| compound | symmetry | system | theory | remark | result |
|---|---|---|---|---|---|
| TaScN2O | P4mm | pressure: 10 GPa | DFT (r2SCAN) | - | elastic constant C11 311.2 GPa; elastic constant C12 114.3 GPa; elastic constant C13 134.4 GPa; elastic constant C33 138.6 GPa; elastic constant C44 -44.61 GPa |
| InGa5B2N8 | R3m | - | PET-OMat-S (machine-learned potential) | - | elastic constant C11 82.74 GPa; elastic constant C12 326.1 GPa; elastic constant C13 86.64 GPa; elastic constant C33 451.4 GPa; elastic constant C44 74.05 GPa |
| VInBaF6 | P312 | - | SevenNet-l3i5 (machine-learned potential) | - | elastic constant C11 13.66 GPa; elastic constant C12 62.25 GPa; elastic constant C13 9.66 GPa; elastic constant C33 14.69 GPa; elastic constant C44 5.37 GPa |
| DyGaH4F2 | I4/mmm | - | SevenNet-0 (machine-learned potential) | - | elastic constant C11 36.21 GPa; elastic constant C12 28.53 GPa; elastic constant C13 -5.06 GPa; elastic constant C33 128.1 GPa; elastic constant C44 -50.81 GPa |
| CoAg2AuIn2 | P3m1 | - | PET-OMat-S (machine-learned potential) | - | elastic constant C11 134.8 GPa; elastic constant C12 84.86 GPa; elastic constant C13 64.11 GPa; elastic constant C33 143.1 GPa; elastic constant C44 13.13 GPa |
| CsTaBr6 | R-3 | - | PET-MAD-S 1.6 (machine-learned potential) | - | elastic constant C11 18.96 GPa; elastic constant C12 8.89 GPa; elastic constant C13 3.79 GPa; elastic constant C33 19.05 GPa; elastic constant C44 1.01 GPa |
| AuPd2Ta | I4/mmm | - | EAM (force field) | doubtful: it relaxed to a cell whose proportions differ from the given one's by over 8% | elastic constant C11 169.1 GPa; elastic constant C12 227.2 GPa; elastic constant C13 165.7 GPa; elastic constant C33 215.1 GPa; elastic constant C44 51.16 GPa |
| Co2NiPt2 | R3m | - | DFT (r2SCAN) | doubtful: the cell is unstable against strain in DFT | elastic constant C11 348.8 GPa; elastic constant C12 177.4 GPa; elastic constant C13 130.7 GPa; elastic constant C33 368.2 GPa; elastic constant C44 32.22 GPa |
| TaRb3Te4 | I-43m | - | BEEF-vdW | - | elastic constant C11 22.38 GPa; elastic constant C12 3.74 GPa; elastic constant C44 -2.57 GPa |
| ordered Cs2RbSb0.5P0.5 | P-6m2 | at the lattice parameters of Cs4K2SbP | N12 | - | elastic constant C11 -0.48 GPa; elastic constant C12 32.01 GPa; elastic constant C13 5.59 GPa; elastic constant C33 17.96 GPa; elastic constant C44 4.79 GPa |
| AlAu6 | R-3 | - | SevenNet-l3i5 (machine-learned potential) | - | elastic constant C11 168.6 GPa; elastic constant C12 116.5 GPa; elastic constant C13 104.0 GPa; elastic constant C33 105.8 GPa; elastic constant C44 6.17 GPa |
| Zn4GeSb3 | Pm-3m | on the lattice of Au4GeSb3 | PET-OMAD-S (machine-learned potential) | - | elastic constant C11 112.2 GPa; elastic constant C12 19.52 GPa; elastic constant C44 -3.91 GPa |
| Ru3Si | Fm-3m | - | DFT (r2SCAN) | doubtful: the cell is unstable against strain in DFT | elastic constant C11 246.3 GPa; elastic constant C12 252.0 GPa; elastic constant C44 103.6 GPa |
| MgBr2 | Fm-3m | - | DFT (r2SCAN) | doubtful: the cell is unstable against strain in DFT | elastic constant C11 123.2 GPa; elastic constant C12 2.70 GPa; elastic constant C44 -18.03 GPa |
| SrLa2Nb2O9 | I4/mmm | - | MACE-MPA-0 (machine-learned potential) | - | elastic constant C11 285.4 GPa; elastic constant C12 57.27 GPa; elastic constant C13 68.12 GPa; elastic constant C33 122.5 GPa; elastic constant C44 -114.3 GPa |
| NiTaTiGe5 | P4/mmm | - | SevenNet-0 (machine-learned potential) | doubtful: the cell is unstable against strain in DFT | elastic constant C11 137.9 GPa; elastic constant C12 166.3 GPa; elastic constant C13 94.89 GPa; elastic constant C33 160.4 GPa; elastic constant C44 -75.25 GPa |
| GaNbF3 | Pm-3m | - | SevenNet-l3i5 (machine-learned potential) | doubtful: the cell is unstable against strain in DFT | elastic constant C11 137.3 GPa; elastic constant C12 50.40 GPa; elastic constant C44 -5.15 GPa |
| AlFe2 | P-3m1 | - | DFT-LDA | - | elastic constant C11 352.0 GPa; elastic constant C12 129.8 GPa; elastic constant C13 76.57 GPa; elastic constant C33 383.7 GPa; elastic constant C44 84.13 GPa; Hill-averaged Poisson ratio 0.292 |
| TiSi | P4/mmm | - | rev-vdW-DF2 | doubtful: the cell is unstable against strain in DFT | elastic constant C11 245.6 GPa; elastic constant C12 50.05 GPa; elastic constant C13 103.5 GPa; elastic constant C33 259.0 GPa; elastic constant C44 77.19 GPa |
| Os2Pu | Fd-3m | - | SevenNet-0 (machine-learned potential) | - | elastic constant C11 272.1 GPa; elastic constant C12 257.0 GPa; elastic constant C44 -13.17 GPa |
| ZrTlAg3S4 | P-43m | at the lattice parameters of Ag3TlTiS4 | PET-OMAD-S (machine-learned potential) | - | elastic constant C11 78.69 GPa; elastic constant C12 39.44 GPa; elastic constant C44 -3.89 GPa |
| HfAl2Ga6 | P6/mmm | - | SevenNet-0 (machine-learned potential) | - | elastic constant C11 73.94 GPa; elastic constant C12 85.87 GPa; elastic constant C13 58.96 GPa; elastic constant C33 94.09 GPa; elastic constant C44 -0.86 GPa |
| HgCd2SnS4 | I-42m | - | PET-OMat-S (machine-learned potential) | - | elastic constant C11 55.14 GPa; elastic constant C12 42.52 GPa; elastic constant C13 43.20 GPa; elastic constant C33 55.40 GPa; elastic constant C44 -5.91 GPa |
| CdGaCuPt | F-43m | - | MACE-MPA-0 (machine-learned potential) | - | elastic constant C11 102.8 GPa; elastic constant C12 118.9 GPa; elastic constant C44 -6.72 GPa |